| compound | symmetry | system | method | result |
|---|---|---|---|---|
| Ti4VCN4 | R3m | O substituting for N (site 3 of 4), 8.33% O | PBEsol | DOS within ~0.4 eV of EF 0.481 states/eV per atom; degree of spin polarisation around EF 8.26 %; total magnetic moment per cell 1.674 μB; highest spin moment of any atom 0.584 μB |
| W2CTa | R-3m | bismuth-on-tantalum substitution (Bi_Ta), 1/7 substitution | BLYP | DOS within ~0.4 eV of EF 0.539 states/eV per atom |